Computed values

CdTe, H–Na defect pair (H<sub>i</sub>–Na<sub>Cd</sub>), charge state 0 by DFT (r2SCAN) => Bader charge of Te (mean over 3 atoms 2.8 Å from the defect's centre) -0.71 e, Bader charge of Te (one atom 3.3 Å from the defect's centre) -0.12 e, Bader charge of Cd (mean over 3 atoms 4.5 Å from the defect's centre) 0.56 e, Bader charge of Cd (mean over 2 atoms 4.7 Å from the defect's centre) 0.61 e, Bader charge of Cd (mean over 3 atoms 4.9 Å from the defect's centre) 0.60 e, Bader charge of Te (mean over 3 atoms 5.1 Å from the defect's centre) -0.66 e